Simulation summary

[r²SCAN+rVV10] BiSb3Te6 (R-3m): compression modulus = 30 GPa [observed: Bi0.5Sb1.5Te3 (alloy, R-3m): bulk modulus 43.7 GPa (initial sample before powdering, 4 mass% excess Te, ultrasonic)]
[r2SCAN] orthorhombic Fe₃Co₃Sn₂ (Pmmm, No. 47): compression modulus = 152 GPa